{"formula": "OH-terminated α-cristobalite SiO₂(101), 4.9 single SiOH/nm²", "case": "reaction O-SiMe3* + Ti(OiPr)4 → O-Ti(OiPr)3* + SiMe3(OiPr) (inhibitor's displacement; following O-H* + SiMe3(NMe2) → O-SiMe3* + HNMe2; the grafted Si is bonded to one O of the surface), cell cross-section 1.63 nm² parallel to the surface", "xc": "r2SCAN+rVV10", "change in activation energy on including ZPE, with the adsorbed state as the initial state [eV]": -0.04, "change in the transition-state energy on including ZPE, versus separated reactants [eV]": -0.05, "zero-point energy correction to the adsorption energy before reaction [eV]": -0.01, "change in the reaction energy on including ZPE, for separated reactants going to separated products [eV]": 0.00}
{"formula": "3C-silicon carbide", "sg": "F-43m", "case": "Sb–vacancy complex (SbSi–VSi), in the most stable geometry along its diffusion pathway", "xc": "DFT-HSE06", "remark": "not checked against measurements", "minimum principal component of the elastic dipole tensor, charge state +1, Fermi level at the valence band maximum (positive for expansion) [eV]": -21.8, "P2 (principal elastic dipole components ordered P1 ≤ P2 ≤ P3, positive = expansive), q = +1, EF = E_VBM [eV]": -0.3, "largest elastic dipole eigenvalue at charge +1, Fermi energy at the valence-band maximum (positive if the lattice expands) [eV]": 13.3}